Simulation summary

The reaction C (adatom) + Si (top layer) → C (top layer) + Si (adatom) (incorporation of an adatom) on clean Si(001)-(2×1) under +3.0% biaxial strain (2.51 nm² slab cell) was studied in r²SCAN+rVV10, where its mean length of the bonds between the carbon adatom and neighbouring substrate atoms equals 1.83 Å and its average C–host bond length for C in the top layer equals 1.85 Å.